DFT results

Q: What does DFT-HSE06 give for SrO3 (space group No. 41)?
A: The calculated band-gap energy is 4.5 eV.